According to GGA-PBEsol, orthorhombic Ag2BeGeTe4 [Ama2] has an atomic volume of 28 A^3/atom. According to r2SCAN meta-GGA, tetragonal MgRbAs [P4/nmm] has a ΔHf of -0.8 eV per atom. According to GGA-PBEsol, tetragonal TaCs2OCl5 [I4mm] has a hole effective mass (harmonic mean over directions) of 1.792 m_e. According to r2SCAN meta-GGA, U2Zr [P6/mmm] has an atomic volume of 21 A^3/atom. At the r2SCAN meta-GGA level, rock-salt MoN shows a density of states N(E) averaged over approximately EF ± 0.2 eV of 0.847 states/eV per atom, an average vF of 5.955 10⁵ m/s and a ΔE relative to P63/mmc of 420.8 meV per atom. According to HSEsol, orthorhombic Al2Mg3Co6Si [Immm] (at 1.5 GPa) has a calculated electronic band gap of 0.0 eV. According to WC, hexagonal GaCoO3 [P6_3/mmc] (remark: doubtful: it includes the strain energy of another functional's geometry) has a ΔHf of -1.3 eV per atom. At the r2SCAN meta-GGA level, Ag2ZnSiSSe3 [Cc] shows a me* of 0.15 m_e. At the r2SCAN+D3(BJ) level, triclinic C3H3N7Se3 [P-1] shows a ΔHf of 0.3 eV per atom. At the r2SCAN meta-GGA level, La2Pd4GaAl3 [P-4m2] (-3.6% uniaxial strain along [001], other dimensions held) (remark: doubtful) shows an E_strained − E_unstrained of 10.88 meV per atom. At the r2SCAN meta-GGA level, Mg2AgAlTe4 [I-42m] (-1.5% biaxial strain in the (100) plane, other dimensions held) shows a hole effective mass (harmonic mean over directions) of 0.482 m_e, an E_strained − E_unstrained of 4.221 meV per atom and a mean in-plane normal stress in the tension-positive convention of -1.437 GPa. According to r2SCAN meta-GGA, Li6TaBiO8 [Fmm2] (-3% uniaxial strain along [010]) has a me* of 1.12 m_e. According to r2SCAN+D3(BJ), trigonal Ga3In5Se7S [P3m1] (at 2 GPa) has an atomic volume of 26 A^3/atom. At the GGA-PBEsol level, tetragonal Ni12CoSn3 [P4/mmm] shows an atomic volume of 12 A^3/atom. At the GGA-PBEsol level, tetragonal Zn6CuMn [P4/mmm] shows a density of states N(E) averaged over approximately EF ± 0.2 eV of 0.355 states/eV per atom, a spin polarisation near the Fermi level of -25.97 % and a largest on-site spin moment of 2.962 μ_B. According to r2SCAN meta-GGA, Pt3SSe5 [P31m] (+1.5% uniaxial strain along [11-20], other dimensions held) has a calculated electronic band gap of 0.0 eV.